Within r2SCAN+rVV10 with HSE06 band edges, Mn on Sn's site in Cu2CdSnTeSe3 [Cm] (remark: further charges may be stable) is found to have an unpaired electron number in the q = 0 state of 3 and an unpaired electron number in the q = -2 state of 5.
N on Te's site in 3R-MoTe2 [R3m] (site 3a at 0 0 0.25) was studied in r2SCAN+rVV10 with HSE06 band edges, where its unpaired electron number in the q = 0 state equals 1 and its unpaired electron number in the q = -1 state equals 0.00.
Interstitial O in Mg5CdO6 [C2/m] was studied in r2SCAN with HSE06 band edges (remark: further charges may be stable), where its unpaired electron number in the q = 0 state equals 0.00, its unpaired electron number in the q = -1 state equals 1 and its unpaired electron number in the q = -2 state equals 0.00.
Within r2SCAN with HSE06 band edges, interstitial copper in sodium metaphosphate (NaPO$_{3}$) [P$\bar{1}$] is found to have an unpaired electron number in the q = +2 state of 1, an unpaired electron number in the q = +1 state of 0.00 and an unpaired electron number in the q = -1 state of 0.00.
Within r2SCAN with HSE06 band edges, tungsten replacing tantalum in Sr$_{2}$RhTaO$_{6}$ [I4/m] is found to have an unpaired electron number in the q = +1 state of 0.00, an unpaired electron number in the q = 0 state of 1 and an unpaired electron number in the q = -1 state of 0.00.
Within r2SCAN+rVV10 with HSE06 band edges, manganese replacing indium in SrIn$_{2}$Se$_{4}$ [Fddd] (Wyck. 32h, x/a = 0.09, y/b = 0.0, z/c = 0.95) is found to have an unpaired electron number in the q = +1 state of 3, an unpaired electron number in the q = 0 state of 4 and an unpaired electron number in the q = -1 state of 5.
Within r2SCAN with HSE06 band edges, nitrogen replacing oxygen in BaTe$_{4}$O$_{9}$ [C2/c] (8f site at (0.01, 0.5, 0.06)) (remark: further charges may be stable) is found to have an unpaired electron number in the q = +3 state of 2 and an unpaired electron number in the q = -1 state of 0.00.
Nb on Hf's site in Hf7ZrO16 [P-1] (site 2i at 0.33 0.09 0.97) was studied in r2SCAN with HSE06 band edges, where its unpaired electron number in the q = +1 state equals 0.00, its unpaired electron number in the q = 0 state equals 1 and its unpaired electron number in the q = -1 state equals 2.
Within r2SCAN+rVV10 with HSE06 band edges, a gallium vacancy in AgGaP$_{2}$Se$_{6}$ [P$\bar{3}$1c] (remark: further charges may be stable) is found to have an unpaired electron number in the q = -1 state of 2 and an unpaired electron number in the q = -2 state of 1.
Molybdenum replacing vanadium in Bi$_{4}$V$_{2}$O$_{11}$ [P$\bar{1}$] was studied in r2SCAN with HSE06 band edges (remark: further charges may be stable), where its unpaired electron number in the q = +1 state equals 0.00 and its unpaired electron number in the q = 0 state equals 1.
Interstitial iron in gallium(III) arsenide (GaAs) was studied in r2SCAN with HSE06 band edges, where its unpaired electron number in the q = +1 state equals 3 and its unpaired electron number in the q = 0 state equals 2.
Within r2SCAN+rVV10 with HSE06 band edges, a zinc vacancy in La$_{3}$ZnGaSe$_{7}$ [P6$_{3}$] is found to have an unpaired electron number in the q = +2 state of 0.00, an unpaired electron number in the q = +1 state of 1, an unpaired electron number in the q = 0 state of 0.00, an unpaired electron number in the q = -1 state of 1 and an unpaired electron number in the q = -2 state of 0.00.
Ga on Si's site in Si2ON2 [Cmc21] was studied in r2SCAN with HSE06 band edges (remark: further charges may be stable), where its unpaired electron number in the q = 0 state equals 1 and its unpaired electron number in the q = -1 state equals 0.00.
A tungsten self-interstitial in wurtzite-derived Zn$_{3}$WN$_{4}$ was studied in r2SCAN with HSE06 band edges, where its unpaired electron number in the q = -1 state equals 1 and its unpaired electron number in the q = -2 state equals 0.00.
Within r2SCAN+rVV10 with HSE06 band edges, Se vacancy in Ag2Ga2TeSe3 [C2] (site 4c at 0.25 0.23 0.29) is found to have an unpaired electron number in the q = +2 state of 0.00, an unpaired electron number in the q = 0 state of 0.00 and an unpaired electron number in the q = -1 state of 1.
Within r2SCAN with HSE06 band edges, a carbon vacancy in calcium ethanedioate (CaC$_{2}$O$_{4}$) [Pmna] (Wyck. 4h, x/a = 0, y/b = 0.43, z/c = 0.93) is found to have an unpaired electron number in the q = +1 state of 1, an unpaired electron number in the q = 0 state of 0.00 and an unpaired electron number in the q = -1 state of 1.
Within r2SCAN with HSE06 band edges, magnesium replacing lanthanum in Ruddlesden–Popper BaLa$_{2}$In$_{2}$O$_{7}$ (remark: further charges may be stable) is found to have an unpaired electron number in the q = 0 state of 1 and an unpaired electron number in the q = -1 state of 0.00.
Within r2SCAN with HSE06 band edges, a strontium vacancy in Sr$_{2}$P$_{6}$O$_{17}$ [P2$_{1}$] (at (0.19, 0, 0.38), Wyckoff 2a) is found to have an unpaired electron number in the q = 0 state of 0.00, an unpaired electron number in the q = -1 state of 1 and an unpaired electron number in the q = -2 state of 0.00.
Within r2SCAN+rVV10 with HSE06 band edges, a rubidium vacancy in RbAuSe [Cmcm] (remark: further charges may be stable) is found to have an unpaired electron number in the q = 0 state of 1 and an unpaired electron number in the q = -1 state of 0.00.
A bismuth self-interstitial in tetragonal scheelite bismuth orthovanadate was studied in r2SCAN with HSE06 band edges, where its unpaired electron number in the q = +3 state equals 0.00, its unpaired electron number in the q = +2 state equals 1 and its unpaired electron number in the q = +1 state equals 0.00.
Selenium replacing arsenic in MgAs$_{2}$ [I4$_{1}$22] was studied in r2SCAN with HSE06 band edges, where its unpaired electron number in the q = +1 state equals 0.00, its unpaired electron number in the q = 0 state equals 1 and its unpaired electron number in the q = -1 state equals 0.00.
Zn on Te's site in ZnBe3Te4 [P-43m] was studied in r2SCAN with HSE06 band edges, where its unpaired electron number in the q = +2 state equals 0.00, its unpaired electron number in the q = +1 state equals 1, its unpaired electron number in the q = 0 state equals 0.00, its unpaired electron number in the q = -1 state equals 1 and its unpaired electron number in the q = -2 state equals 0.00.
Zn vacancy in Zn3BeTe4 [P-43m] was studied in r2SCAN+rVV10 with HSE06 band edges (remark: further charges may be stable), where its unpaired electron number in the q = -1 state equals 1 and its unpaired electron number in the q = -2 state equals 0.00.
Nitrogen replacing oxygen in perovskite bismuth indate [Pna2$_{1}$] (at (0.05, 0.61, 0.46), Wyckoff 4a) was studied in r2SCAN with HSE06 band edges (remark: further charges may be stable), where its unpaired electron number in the q = +1 state equals 0.00, its unpaired electron number in the q = 0 state equals 1 and its unpaired electron number in the q = -1 state equals 0.00.
Within r2SCAN+rVV10 with HSE06 band edges, a carbon vacancy in C$_{22}$H$_{8}$F$_{8}$ [P$\bar{1}$] (Wyckoff position 2i (0.37, 0.57, 0.68)) is found to have an unpaired electron number in the q = 0 state of 0.00, an unpaired electron number in the q = -1 state of 1 and an unpaired electron number in the q = -2 state of 0.00.
Vanadium replacing indium in BiInS$_{3}$ [Pnma] was studied in r2SCAN+rVV10 with HSE06 band edges, where its unpaired electron number in the q = +2 state equals 0.00, its unpaired electron number in the q = +1 state equals 1, its unpaired electron number in the q = 0 state equals 2 and its unpaired electron number in the q = -1 state equals 3.
A gallium vacancy in tetragonal AGS was studied in r2SCAN with HSE06 band edges (remark: further charges may be stable), where its unpaired electron number in the q = +2 state equals 1, its unpaired electron number in the q = +1 state equals 0.00, its unpaired electron number in the q = 0 state equals 1, its unpaired electron number in the q = -2 state equals 1 and its unpaired electron number in the q = -3 state equals 0.00.
Within r2SCAN+rVV10 with HSE06 band edges, boron replacing silicon in orthorhombic silicon(IV) sulfide [Ibam] (remark: further charges may be stable) is found to have an unpaired electron number in the q = 0 state of 1 and an unpaired electron number in the q = -1 state of 0.00.
Within r2SCAN with HSE06 band edges, a magnesium-on-strontium antisite defect in Sr$_{2}$MgH$_{6}$ [P$\bar{3}$m1] is found to have an unpaired electron number in the q = +2 state of 0.00, an unpaired electron number in the q = 0 state of 0.00, an unpaired electron number in the q = -1 state of 1 and an unpaired electron number in the q = -2 state of 0.00.
F on O's site in Th2O(PO4)2 [Cmce] (site 4a at 0 0 0) was studied in r2SCAN with HSE06 band edges (remark: further charges may be stable), where its unpaired electron number in the q = +1 state equals 0.00 and its unpaired electron number in the q = 0 state equals 1.
C vacancy in 27R-SiC [R3m] (site 3a at 0 0 0.25) was studied in r2SCAN with HSE06 band edges, where its unpaired electron number in the q = +2 state equals 0.00, its unpaired electron number in the q = +1 state equals 1, its unpaired electron number in the q = 0 state equals 0.00, its unpaired electron number in the q = -1 state equals 1 and its unpaired electron number in the q = -2 state equals 0.00.
Within r2SCAN with HSE06 band edges, lithium replacing beryllium in zinc blende beryllium selenide [F$\bar{4}$3m] (remark: further charges may be stable) is found to have an unpaired electron number in the q = 0 state of 1 and an unpaired electron number in the q = -1 state of 0.00.